Calculated properties

U3SiN [Pm-3m] by DFT-r2SCAN => largest local moment 1.71 Bohr magnetons, J_s 0.00 T, unsigned degree of spin polarisation at E_F 0.0 %, E(lowest non-FM order) − E(FM) -43 meV per magnetic atom
tetragonal sodium manganese nickel phosphide (Na₂MnNiP₂) [P4/nmm] by DFT-r2SCAN => largest local moment 3.70 Bohr magnetons, J_s 0.00 T, unsigned degree of spin polarisation at E_F 0.0 %, E(lowest non-FM order) − E(FM) -535 meV per magnetic atom